Calculated properties

formula & space group & method & m$_e$* [m0] \\
\hline
rhombohedral BaS$_4$Sn$_3$ & R3m, #160 & r2SCAN+rVV10 & 0.33 \\
trigonal NaO$_4$ScZn$_2$ & P-3m1, #164 & DFT-r2SCAN & 0.35 \\